gaseous SeCl(SMe) by PBE0-D3(BJ) → r(Se-Cl) between the central atom and the ligand 2.195 angstrom, r(Se-S) between the central atom and the ligand 2.130 angstrom, IAO atomic charge at the Se center 0.22 e, QTAIM charge on the central Se 0.41 e
gaseous SeCl(NHMe), name: chloro(methylamido)selenium by ωB97X-D3(BJ) → selenium–chlorine distance 2.199 angstrom, selenium–nitrogen distance 1.780 angstrom, Cl–Se–N angle 103 °
gaseous SeCl(SH)⁺, doublet, cation of: chloro(sulfanyl)selenium by ωB97X-D3(BJ) → selenium–chlorine distance 2.080 angstrom, selenium–sulfur distance 2.124 angstrom, Cl–Se–S angle 99 °
gaseous SeCl(OMe), name: chloro(methoxo)selenium by ωB97X-D3(BJ) → selenium–chlorine distance 2.161 angstrom, selenium–oxygen distance 1.760 angstrom, Cl–Se–O angle 100 °
gaseous SeCl2, name: selenium dichloride by ωB97X-D3(BJ) → Se–Cl distance (center to ligand) 2.140 angstrom, Cl–Se–Cl valence angle 101 °